Simulation summary

When MoHf2 [I4/mmm] is calculated with r2SCAN+SOC, the density of states within about 0.2 eV of the Fermi level is 1.294 states/eV per atom and the mean Fermi velocity is 3.440 10⁵ m/s.

When Sr3GeO5 [P-43m] is calculated with SevenNet-l3i5 (machine-learned potential), the energy of formation is -2.52 eV per atom.

When MnV2 [I4/mmm] (-1.5% biaxial strain in (110), no Poisson relaxation) is calculated with MS-B86bl, the calculated band gap is 0.00 eV.

We ran DFT-r2SCAN on Al4InAs3Sb2 [Imm2] and found that its bulk modulus is 63 GPa.

When InTlNa2Br4 [P2/m] is calculated with DFT-r2SCAN, the calculated band gap is 2.74 eV.

We ran DFT-r2SCAN on Mg2SeTe [R-3m] (uniaxial [1-100] strain of -0.5%) (remark: doubtful: the differences between the cells may be largely numerical noise or rounding) and found that its mean lattice thermal conductivity at 300 K is 2.584 W/(m K) and its mean lattice thermal conductivity at 300 K with a single isotope of each element is 2.617 W/(m K).

When Al3Ag4 [Immm] (+2% biaxial strain in (001), no Poisson relaxation) is calculated with DFT-PBEsol, the density of states within about 0.2 eV of the Fermi level is 0.288 states/eV per atom, the energy relative to the unstrained cell is 8.398 meV/atom and the mean in-plane stress, positive in tension is 4.006 GPa.

We ran HISS on IrNbMoTi [F-43m] and found that its density of states within about 0.2 eV of the Fermi level is 0.250 states/eV per atom and its mean Fermi velocity is 2.990 10⁵ m/s.